Relaxed structures from a DFT study of Be on Ga's site at the As core of the Frank partial of vacancy type in GaAs (F-43m)

They can include metastable forms and reference structures, such as a clean host or a free molecule. Learned potentials proposed many of the starting structures, and made any amorphous part.

The defect in the dipole's cell (As308BeGa307, charge +1), relaxed in r2SCAN:
616
Lattice="21.3215 -21.2769 -1.8854 20.0624 21.2769 1.9412 0 0 16.0337" pbc="T T T"
Ga 26.291 -11.049 0.026
As 26.292 -8.591 0.033
Ga 28.54 -7.629 0.001
As 33.084 -7.48 0.023
Ga 7.864 -6.638 0.043
Ga 35.278 -6.269 0.046
As 28.51 -5.219 0.022
Ga 24.009 -4.547 0.041
As 7.914 -4.17 0.031
Ga 30.557 -3.9 0.032
As 35.283 -3.741 0.048
Ga 10.277 -3.614 -0.033
Ga 3.351 -2.956 0.03
As 24.108 -2.113 0.038
Ga 29.545 -1.706 0.039
Ga 26.371 -1.222 0.021
As 3.496 -0.472 0.042
As 37.711 -0.357 0.049
As 19.106 -18.344 0.092
Ga 21.493 -17.581 0.094
As 21.584 -15.118 0.074
Ga 23.942 -14.342 0.06
Ga 16.947 -14.102 0.078
As 23.971 -11.879 0.051
As 17.001 -11.636 0.071
Ga 19.348 -10.95 0.067
Ga 12.431 -10.402 0.078
As 19.378 -8.498 0.064
As 12.445 -7.945 0.09
Ga 21.702 -7.757 0.053
Ga 14.815 -7.388 0.06
As 21.708 -5.311 0.054
As 14.846 -4.955 0.061
Ga 17.192 -4.321 0.068
Ga 37.641 -2.854 0.054
As 17.247 -1.9 0.089
Ga 19.564 -1.167 0.067
Ga 12.706 -0.597 0.084
Ga 14.958 2.129 0.214
As 12.602 1.737 0.832
Ga 9.507 7.565 1.751
As 14.01 7.713 1.79
As 7.38 6.185 1.933
As 9.543 10.024 1.873
As 16.301 11.016 1.943
Ga 11.718 11.29 1.871
Ga 27.471 -14.295 2.027
As 27.479 -11.793 2.039
Ga 29.694 -10.637 2.007
As 29.761 -8.172 2.029
Ga 25.151 -7.776 2.039
Ga 31.898 -6.817 2.031
As 25.149 -5.324 2.043
Ga 27.407 -4.401 2.023
As 31.892 -4.289 2.035
As 4.505 -3.834 2.032
Ga 6.893 -3.163 2.032
Ga 34.061 -2.94 2.045
As 27.73 -1.97 2.029
Ga 23.001 -1.246 2.046
As 7.174 -0.649 2.019
As 34.068 -0.309 2.041
Ga 4.813 0.318 2.02
Ga 31.879 0.989 2.03
As 22.99 1.18 2.044
Ga 25.297 1.954 2.03
As 4.97 2.818 2.009
As 32.157 3.474 2.021
Ga 7.376 3.612 2.01
Ga 34.541 4.03 2.024
As 25.302 4.361 2.021
As 18.534 4.53 2.044
Ga 27.648 4.928 2.018
Ga 20.822 5.309 2.025
As 34.651 6.518 2.013
As 27.723 7.362 2.003
As 20.839 7.746 1.991
Ga 30.103 7.865 2.007
Ga 23.154 8.483 1.995
Ga 16.274 8.568 1.955
As 30.123 10.324 1.999
As 23.185 10.925 1.981
Ga 25.525 11.606 1.987
Ga 18.601 11.862 1.962
As 25.561 14.053 1.977
As 18.634 14.318 1.954
Ga 20.973 15.103 1.965
As 21.043 17.563 1.958
As 22.681 -18.407 2.103
Ga 17.938 -17.492 2.095
As 25.125 -15.149 2.066
As 18.063 -15.013 2.082
Ga 20.425 -14.28 2.079
As 20.479 -11.815 2.07
As 13.546 -11.335 2.072
Ga 22.816 -11.05 2.057
Ga 15.9 -10.716 2.075
As 22.84 -8.591 2.055
As 15.922 -8.264 2.075
As 8.958 -7.564 2.055
Ga 18.27 -7.62 2.069
Ga 11.308 -6.959 2.064
As 18.293 -5.181 2.073
As 11.324 -4.475 2.069
Ga 20.61 -4.453 2.06
Ga 13.734 -4.109 2.067
As 20.692 -2.016 2.062
As 13.707 -1.715 2.071
Ga 16.082 -1.064 2.081
Ga 38.952 0.453 2.052
As 16.255 1.33 2.094
Ga 18.524 2.103 2.062
Ga 13.986 5.329 2.112
As 11.565 4.764 2.537
As 12.74 1.512 3.366
As 10.857 6.891 3.659
Ga 12.93 8.27 3.854
As 12.896 10.71 3.918
Ga 15.134 11.769 3.944
As 15.15 14.247 3.942
As 17.503 17.597 3.948
As 19.969 20.876 3.949
Ga 26.278 -11.049 4.043
As 26.284 -8.588 4.047
As 12.447 -7.934 4.045
Ga 28.515 -7.594 4.024
As 33.081 -7.475 4.042
As 28.498 -5.194 4.037
Ga 24.013 -4.549 4.049
Ga 30.558 -3.899 4.037
As 35.282 -3.739 4.049
Ga 3.353 -2.959 4.028
Ga 29.545 -1.706 4.02
Ga 26.374 -1.229 4.047
As 3.502 -0.476 3.999
Ga 1.163 0.396 3.996
As 30.537 0.491 4.039
Ga 35.362 0.513 4.037
As 26.403 1.151 4.043
Ga 21.861 2.022 4.049
Ga 15.029 2.14 4.018
As 8.55 2.613 4.043
As 35.617 3.046 4.032
Ga 3.751 3.65 3.995
As 28.737 4.117 4.041
As 21.913 4.455 4.036
Ga 31.125 4.479 4.037
Ga 24.22 5.195 4.04
Ga 17.426 5.357 4.046
As 31.21 6.938 4.017
Ga 33.576 7.481 4.02
As 24.269 7.624 4
As 17.419 7.786 3.974
Ga 26.61 8.278 3.986
Ga 19.718 8.589 3.991
As 26.64 10.712 3.985
As 19.744 11.036 3.973
Ga 29.015 11.253 4
Ga 22.071 11.798 3.982
As 22.118 14.254 3.972
Ga 24.471 14.97 3.982
Ga 17.467 15.128 3.955
Ga 19.872 18.399 3.957
As 19.108 -18.344 4.103
Ga 21.496 -17.585 4.107
As 21.584 -15.121 4.086
Ga 23.942 -14.346 4.074
Ga 16.946 -14.108 4.084
As 23.963 -11.881 4.064
As 17.001 -11.641 4.076
Ga 19.348 -10.951 4.074
Ga 12.437 -10.39 4.06
As 19.379 -8.499 4.072
Ga 21.704 -7.758 4.061
Ga 14.813 -7.367 4.085
Ga 7.857 -6.633 4.059
Ga 35.281 -6.266 4.055
As 21.711 -5.312 4.062
As 14.838 -4.929 4.094
Ga 17.188 -4.318 4.078
As 7.9 -4.16 4.062
Ga 37.641 -2.851 4.062
As 24.109 -2.115 4.053
As 17.247 -1.897 4.068
Ga 19.563 -1.161 4.055
Ga 12.706 -0.772 4.127
As 37.71 -0.354 4.054
Ga 8.243 0.113 4.146
As 19.561 1.269 4.092
As 15.157 4.538 4.072
Ga 10.268 -3.637 4.175
Ga 11.018 3.1 4.236
As 10.352 -1.218 4.812
Ga 28.618 1.826 4.798
Ga 9.566 7.31 5.778
As 9.602 9.863 5.832
As 7.351 6.142 5.901
As 13.989 7.539 5.928
Ga 11.688 11.295 5.919
Ga 27.498 -14.318 6.049
As 27.491 -11.811 6.037
Ga 29.719 -10.681 5.954
As 29.775 -8.2 6.002
Ga 31.892 -6.8 6.038
Ga 27.406 -4.393 6.044
As 31.89 -4.274 6.046
As 4.468 -3.849 6.041
As 27.752 -1.966 6.044
As 34.129 -0.338 6.05
Ga 4.664 0.337 6.03
Ga 31.937 0.869 6.04
Ga 25.224 1.914 6.036
As 4.951 2.819 6
As 32.154 3.41 6.03
Ga 7.374 3.598 6.015
Ga 34.527 4.02 6.035
As 25.342 4.342 6.027
Ga 27.672 5.062 6.023
Ga 20.805 5.298 6.04
As 34.649 6.51 6.027
As 27.708 7.459 6.011
As 20.848 7.739 5.994
Ga 30.106 7.885 6.015
Ga 16.249 8.518 5.979
Ga 23.161 8.484 6
As 30.131 10.338 6.007
As 23.186 10.924 5.988
As 16.282 10.981 5.96
Ga 25.531 11.587 5.995
Ga 18.59 11.844 5.974
As 25.561 14.04 5.989
As 18.627 14.307 5.963
Ga 20.969 15.097 5.972
As 21.043 17.559 5.962
As 22.692 -18.407 6.116
Ga 17.936 -17.491 6.103
As 25.139 -15.151 6.077
As 18.061 -15.011 6.091
Ga 20.422 -14.279 6.088
As 20.477 -11.814 6.079
As 13.536 -11.314 6.078
Ga 22.813 -11.048 6.068
Ga 15.899 -10.729 6.08
As 22.84 -8.589 6.066
As 15.923 -8.283 6.077
Ga 25.148 -7.771 6.051
As 8.972 -7.571 6.061
Ga 18.268 -7.624 6.077
Ga 11.358 -7.088 6.077
As 25.149 -5.32 6.055
As 18.289 -5.187 6.08
As 11.41 -4.66 6.082
Ga 20.605 -4.458 6.066
Ga 13.744 -4.002 6.098
Ga 6.834 -3.166 6.064
Ga 34.076 -2.951 6.054
As 20.664 -2.024 6.068
As 13.854 -1.557 6.135
Ga 22.978 -1.257 6.054
Ga 16.202 -1.017 6.085
As 6.923 -0.637 6.083
Ga 38.961 0.452 6.06
As 22.945 1.169 6.05
As 16.048 1.389 6.128
Ga 18.385 2.116 6.079
As 18.504 4.541 6.069
Ga 13.894 5.086 6.07
As 12.093 3.457 6.372
As 10.382 -1.185 7.34
Ga 28.617 1.828 7.272
As 10.705 6.862 7.849
Ga 12.829 8.198 7.94
As 12.876 10.666 7.936
Ga 26.291 -11.049 8.046
Ga 28.54 -7.628 8.021
As 28.512 -5.218 8.039
As 7.914 -4.169 8.048
Ga 10.277 -3.614 7.983
Ga 3.352 -2.956 8.047
Ga 26.372 -1.223 8.037
Ga 8.332 0.205 7.963
Ga 1.16 0.397 8.036
As 30.535 0.492 8.039
As 26.403 1.156 8.031
As 8.582 2.819 8.047
As 35.617 3.043 8.04
Ga 3.77 3.65 8.006
As 28.736 4.122 8.011
As 21.92 4.454 8.04
Ga 31.126 4.48 8.018
Ga 24.224 5.194 8.013
As 31.21 6.94 8.018
Ga 33.572 7.495 8.024
As 24.263 7.624 8.011
As 17.443 7.784 7.984
Ga 26.606 8.275 8.031
Ga 19.738 8.586 7.992
As 26.637 10.708 8.011
As 19.747 11.033 7.981
Ga 29.01 11.25 8.009
Ga 15.116 11.756 7.958
Ga 22.072 11.794 7.989
As 15.144 14.242 7.952
As 22.11 14.248 7.98
Ga 24.459 14.959 7.987
Ga 17.465 15.127 7.964
As 17.505 17.599 7.956
Ga 19.879 18.402 7.965
As 19.994 20.879 7.956
As 19.106 -18.344 8.109
Ga 21.493 -17.581 8.111
As 21.585 -15.118 8.091
Ga 23.944 -14.342 8.08
Ga 16.947 -14.103 8.095
As 23.971 -11.879 8.068
As 17.001 -11.636 8.088
Ga 19.348 -10.95 8.083
Ga 12.431 -10.401 8.094
As 26.292 -8.591 8.05
As 19.378 -8.498 8.081
As 12.445 -7.945 8.106
Ga 21.702 -7.757 8.07
As 33.075 -7.463 8.051
Ga 14.815 -7.386 8.075
Ga 7.864 -6.638 8.06
Ga 35.28 -6.265 8.07
As 21.708 -5.311 8.07
As 14.845 -4.953 8.076
Ga 24.009 -4.547 8.058
Ga 17.191 -4.317 8.085
Ga 30.559 -3.9 8.053
As 35.283 -3.738 8.067
Ga 37.642 -2.852 8.073
As 24.108 -2.113 8.055
As 17.243 -1.895 8.106
Ga 29.546 -1.707 8.058
Ga 19.562 -1.166 8.084
Ga 12.7 -0.59 8.108
As 3.496 -0.472 8.059
As 37.712 -0.356 8.066
Ga 35.363 0.512 8.063
As 19.565 1.264 8.053
Ga 21.863 2.02 8.054
As 15.106 4.535 8.119
Ga 17.386 5.355 8.079
Ga 14.952 2.129 8.234
Ga 10.717 4.353 8.164
As 12.598 1.74 8.887
Ga 9.481 7.562 9.818
As 9.534 10.022 9.893
Ga 11.689 11.316 9.937
Ga 29.694 -10.637 10.038
As 29.761 -8.172 10.049
Ga 27.407 -4.4 10.041
As 4.504 -3.835 10.049
As 27.729 -1.969 10.046
As 7.172 -0.653 10.04
Ga 4.811 0.317 10.038
Ga 31.879 0.989 10.047
Ga 25.297 1.954 10.046
As 4.97 2.817 10.029
As 32.157 3.474 10.038
Ga 7.377 3.606 10.039
Ga 34.541 4.03 10.041
As 25.302 4.361 10.037
Ga 27.648 4.928 10.034
Ga 20.822 5.309 10.042
As 7.365 6.18 9.959
As 34.652 6.518 10.03
As 27.723 7.361 10.02
As 14.085 7.667 9.959
As 20.837 7.746 10.014
Ga 30.103 7.866 10.023
Ga 23.153 8.482 10.013
Ga 16.336 8.584 9.985
As 30.123 10.324 10.015
As 23.185 10.925 9.999
As 16.306 11.026 9.97
Ga 25.525 11.606 10.004
Ga 18.611 11.866 9.982
As 25.561 14.053 9.994
As 18.637 14.322 9.972
Ga 20.976 15.105 9.983
As 21.044 17.564 9.976
As 22.68 -18.408 10.12
Ga 17.938 -17.492 10.111
As 25.125 -15.15 10.087
As 18.063 -15.013 10.098
Ga 20.425 -14.28 10.096
Ga 27.47 -14.296 10.06
As 20.479 -11.816 10.086
As 27.478 -11.794 10.059
As 13.546 -11.334 10.088
Ga 22.816 -11.05 10.074
Ga 15.9 -10.716 10.091
As 22.84 -8.592 10.071
As 15.922 -8.264 10.09
Ga 25.151 -7.776 10.056
As 8.958 -7.564 10.072
Ga 18.27 -7.62 10.085
Ga 11.308 -6.959 10.08
Ga 31.897 -6.815 10.066
As 25.148 -5.324 10.059
As 18.293 -5.18 10.088
As 11.324 -4.476 10.085
Ga 20.61 -4.452 10.076
As 31.892 -4.288 10.059
Ga 13.734 -4.11 10.082
Ga 6.892 -3.166 10.051
Ga 34.061 -2.939 10.066
As 20.692 -2.016 10.077
As 13.707 -1.715 10.088
Ga 23.001 -1.246 10.062
Ga 16.081 -1.06 10.1
As 34.069 -0.309 10.058
Ga 38.952 0.453 10.069
As 22.99 1.18 10.059
As 16.251 1.336 10.117
Ga 18.522 2.101 10.079
As 18.533 4.529 10.063
Ga 13.989 5.271 10.148
As 11.566 4.75 10.562
As 12.746 1.504 11.409
As 10.856 6.879 11.697
As 12.895 10.705 11.949
Ga 28.514 -7.594 12.043
Ga 3.352 -2.96 12.045
Ga 29.542 -1.704 12.038
As 3.501 -0.477 12.018
Ga 1.162 0.395 12.014
As 35.617 3.046 12.049
Ga 3.75 3.65 12.014
As 31.21 6.938 12.033
Ga 33.576 7.481 12.037
As 24.269 7.624 12.017
As 17.419 7.787 12.02
Ga 12.922 8.259 11.979
Ga 26.61 8.278 12.002
Ga 19.719 8.589 12.02
As 26.641 10.712 12.002
As 19.745 11.036 11.995
Ga 29.016 11.253 12.016
Ga 15.132 11.767 11.977
Ga 22.071 11.798 12
As 15.15 14.246 11.963
As 22.118 14.254 11.99
Ga 24.471 14.969 12
Ga 17.466 15.128 11.974
As 17.503 17.597 11.966
Ga 19.872 18.399 11.975
As 19.969 20.876 11.966
As 19.107 -18.345 12.119
Ga 21.494 -17.585 12.124
As 21.582 -15.121 12.103
Ga 23.939 -14.346 12.093
Ga 16.945 -14.107 12.1
As 23.962 -11.881 12.081
As 17.001 -11.64 12.093
Ga 19.348 -10.951 12.091
Ga 26.278 -11.049 12.063
Ga 12.437 -10.39 12.077
As 26.283 -8.588 12.064
As 19.379 -8.499 12.088
As 12.447 -7.934 12.062
Ga 21.704 -7.758 12.077
As 33.088 -7.493 12.067
Ga 14.814 -7.37 12.101
Ga 7.857 -6.634 12.076
Ga 35.279 -6.271 12.079
As 21.711 -5.312 12.078
As 28.496 -5.194 12.054
As 14.838 -4.932 12.108
Ga 24.013 -4.549 12.065
Ga 17.189 -4.319 12.094
As 7.899 -4.161 12.08
Ga 30.556 -3.897 12.057
As 35.283 -3.742 12.068
Ga 37.64 -2.853 12.081
As 24.109 -2.115 12.069
As 17.248 -1.898 12.083
Ga 19.565 -1.162 12.072
Ga 26.373 -1.228 12.063
Ga 12.707 -0.785 12.147
As 37.71 -0.356 12.071
As 30.537 0.491 12.055
Ga 35.362 0.513 12.054
As 26.403 1.151 12.059
As 19.563 1.268 12.108
Ga 21.862 2.022 12.065
Ga 15.034 2.14 12.053
As 8.553 2.612 12.069
As 28.737 4.117 12.058
As 15.156 4.538 12.123
As 21.913 4.455 12.053
Ga 31.125 4.479 12.054
Ga 24.22 5.195 12.057
Ga 17.426 5.358 12.065
Ga 10.268 -3.64 12.192
Ga 8.245 0.112 12.165
Ga 11.026 3.09 12.276
As 10.352 -1.222 12.829
Ga 28.617 1.827 12.815
Ga 9.587 7.301 13.848
As 7.361 6.143 13.926
As 9.609 9.859 13.85
Ga 29.725 -10.682 13.969
As 29.776 -8.2 14.018
Ga 4.665 0.338 14.048
As 4.95 2.819 14.018
As 32.154 3.411 14.047
Ga 7.372 3.6 14.042
As 25.342 4.343 14.043
Ga 27.673 5.062 14.039
As 34.649 6.51 14.043
As 27.709 7.46 14.027
As 20.851 7.738 14.017
Ga 30.107 7.885 14.031
Ga 16.193 8.505 14.009
Ga 23.163 8.484 14.019
As 30.131 10.339 14.024
As 23.186 10.924 14.006
As 16.278 10.974 13.986
Ga 11.715 11.267 13.981
Ga 25.531 11.587 14.012
Ga 18.581 11.841 13.993
As 25.561 14.04 14.007
As 18.625 14.304 13.981
Ga 20.966 15.095 13.989
As 21.042 17.558 13.98
As 22.69 -18.408 14.132
Ga 17.936 -17.491 14.119
As 25.139 -15.151 14.094
As 18.06 -15.011 14.108
Ga 20.421 -14.279 14.104
Ga 27.499 -14.319 14.067
As 20.477 -11.814 14.096
As 27.493 -11.811 14.054
As 13.536 -11.314 14.095
Ga 22.812 -11.048 14.085
Ga 15.899 -10.73 14.097
As 22.839 -8.589 14.083
As 15.923 -8.283 14.094
Ga 25.147 -7.771 14.068
As 8.972 -7.571 14.078
Ga 18.268 -7.626 14.093
Ga 11.358 -7.09 14.094
Ga 31.896 -6.804 14.054
As 25.148 -5.32 14.072
As 18.289 -5.189 14.096
As 11.41 -4.662 14.1
Ga 20.605 -4.459 14.083
Ga 27.405 -4.393 14.061
As 31.891 -4.277 14.062
Ga 13.746 -4.011 14.115
As 4.468 -3.849 14.058
Ga 6.835 -3.164 14.082
Ga 34.076 -2.952 14.071
As 20.665 -2.025 14.085
As 27.749 -1.965 14.061
Ga 22.979 -1.257 14.07
Ga 16.205 -1.024 14.102
As 6.925 -0.634 14.103
As 34.129 -0.338 14.066
Ga 38.96 0.451 14.077
Ga 31.937 0.869 14.057
As 22.946 1.169 14.067
As 16.057 1.382 14.15
Ga 25.225 1.914 14.053
Ga 18.39 2.117 14.096
Ga 34.527 4.02 14.052
As 18.505 4.542 14.088
Ga 13.885 5.144 14.107
Ga 20.806 5.297 14.058
As 13.91 7.599 14.094
As 13.859 -1.568 14.151
As 12.082 3.505 14.413
Ga 28.617 1.829 15.289
As 10.383 -1.186 15.357
As 10.835 6.949 15.862
As 12.9 10.514 15.95
Ga 8.337 0.221 15.979
As 26.403 1.156 16.049
Ga 3.768 3.65 16.022
As 28.736 4.123 16.027
Ga 31.126 4.48 16.035
Ga 24.226 5.194 16.03
As 31.21 6.94 16.035
Ga 33.572 7.495 16.041
As 24.267 7.623 16.028
As 17.433 7.79 16.001
Be 12.851 8.206 15.956
Ga 26.608 8.275 16.048
Ga 19.727 8.586 16.009
As 26.637 10.708 16.028
As 19.745 11.032 15.998
Ga 29.01 11.25 16.026
Ga 15.066 11.722 15.974
Ga 22.069 11.793 16.006
As 15.138 14.22 15.968
As 22.109 14.247 15.997
Ga 24.458 14.959 16.004
Ga 17.455 15.117 15.98
As 17.502 17.592 15.973
Ga 19.875 18.399 15.982
As 19.993 20.877 15.973
Ga 1.16 0.397 16.052
As 30.534 0.492 16.056
Ga 35.363 0.512 16.079
As 19.568 1.263 16.07
Ga 21.865 2.02 16.072
As 8.598 2.838 16.061
As 35.617 3.044 16.057
As 15.108 4.535 16.138
As 21.921 4.453 16.057
Ga 17.382 5.363 16.096
Ga 10.707 4.473 16.167
